First-principles data

MACE-MPA-0 (machine-learned potential) run on C₄Ti₂VW in R-3m finished: bulk modulus = 316 GPa
MACE-MPA-0 (machine-learned potential) run on AsCuLi₂S₄ in I-42m finished: bulk modulus = 39 GPa
r²SCAN run on Cu₂Sn₄VZr in P4mm, cell parameters taken from ZrVCu₂Ge₄ finished: bulk modulus = 260 GPa
PBEsol run on Ni₂RuW in I4/mmm finished: bulk modulus = 292 GPa
PET-OMat-S (machine-learned potential) run on Al₃PdSr in I4mm finished: bulk modulus = 67 GPa
SevenNet-l3i5 (machine-learned potential) run on Fe4CoIn5 in P4/mmm finished: bulk modulus = 144 GPa
r²SCAN run on CInTiV in P6₃mc finished: bulk modulus = 138 GPa
GAM run on Ag₂CuFrTe₂ in C2/m (remark: doubtful: it relaxed to a cell whose proportions differ from the given one's by over 8%) finished: bulk modulus = 12 GPa